At the HSE06 level, H at an interstitial site adjacent to a Sr dopant on a Zr site in monoclinic O2Zr (space group #14) shows a metastable (0/1-) acceptor level above the valence band of 0.91 eV, a metastable (0/1-) acceptor level below the conduction band of 4.30 eV, a metastable (2-/3-) triple acceptor level above the valence band of 3.52 eV and a metastable (2-/3-) triple acceptor level below the conduction band of 1.69 eV.